Within LDA, anatase-type SnO2 is found to have a low-frequency dielectric constant of 9. Experiment gives SnO2 (P42/mnm) a static permittivity of 9 (ceramic).
Within LDA, α-LiAlO2 (space group R-3m) (-0.5% biaxial strain in the (11-20) plane) is found to have a low-frequency dielectric constant of 10.
CsCaH3 (space group Pm-3m, cubic) was studied in LDA, where its low-frequency dielectric constant equals 10.
Within PBE+D3(BJ), demicheleite-(Cl) (BiSCl) (space group Pnma) (+1.5% biaxial strain in the (001) plane) is found to have a low-frequency dielectric constant of 39.
KLiSe (space group P4/nmm, tetragonal) (+0.8% [100] uniaxial strain) was studied in PBE+D4, where its low-frequency dielectric constant equals 8.
Within PBEsol, LiBiO3 (space group R3c) (on the lattice of LiNbO3) (remark: doubtful) is found to have a low-frequency dielectric constant of 15.
SnPtS4 (space group P3m1, trigonal) (-0.8% equibiaxial strain in (0001)) was studied in PBE+D3(BJ), where its low-frequency dielectric constant equals 15.
Within PBEsol, GeSi5N8 (space group R-3m, rhombohedral) is found to have a low-frequency dielectric constant of 13.
KSnP (space group P6_3mc, hexagonal) was studied in PBEsol (remark: doubtful), where its low-frequency dielectric constant equals 12.
TiO2 (space group P3_121, trigonal) was studied in PBE, where its low-frequency dielectric constant equals 9. In experiments on TiO2 (rutile, P42/mnm), the static permittivity is 173 (single crystal, along the principal crystal axis).
Within PBEsol, Mg2Zn2SSe3 (space group P3m1, trigonal) (+1% biaxial strain parallel to (0001), zero out-of-plane strain) is found to have a low-frequency dielectric constant of 9.
Y2ScAlO6 (space group P-6m2, hexagonal) was studied in PBEsol, where its low-frequency dielectric constant equals 19.
wurtzite MgTe (space group P6_3mc, hexagonal) (+2% [1-100] uniaxial strain) was studied in PBEsol, where its low-frequency dielectric constant equals 8. Experiment gives unstrained MgTe (β, wurtzite, P63mc) a static permittivity of 6.1.
Within PBEsol, InAlP2 (space group P-4m2, tetragonal) (+2% equibiaxial strain in (001)) (remark: doubtful) is found to have a low-frequency dielectric constant of 12.
Within PBE+D3(BJ), ZnSnO2 (space group P4mm, tetragonal) is found to have a low-frequency dielectric constant of 13.
chalcopyrite ZnSiAs2 (space group I-42d, tetragonal) (-1% equibiaxial strain in (001)) was studied in PBEsol (remark: doubtful), where its low-frequency dielectric constant equals 14.